Calculated properties

## epsilon-HfH2(100), 8.7 Å film
optB88-vdW results
E_vac − E_F: 3.3 eV

## tetragonal TiAu2(110) in I4/mmm, no. 139, 4.8 Å film
LDA results
remark: doubtful
E_vac − E_F: 4.9 eV

## YNiAl in P-62m, (10-10) surface, 12.1 Å film
r2SCAN results
E_vac − E_F: 3.0 eV

## hexagonal TaNbN2(11-20) in P-6m2, no. 187, 4.4 Å film
PBE results
E_vac − E_F: 4.1 eV

## hexagonal YSc(11-20) in P-6m2, no. 187, 13.8 Å film
PBEsol results
E_vac − E_F: 3.1 eV

## froodite (Bi2Pd), (001) slab, 11.2 Å film
PBEsol results
E_vac − E_F: 4.1 eV

## CoNiSi2 in Pmn21, (100) surface, 4.8 Å film
vdW-DF-C09 results
E_vac − E_F: 4.7 eV

## orthorhombic LiB2C4(010) in Amm2, no. 38, 7.9 Å film
PBEsol+D3 results
E_vac − E_F: 5.8 eV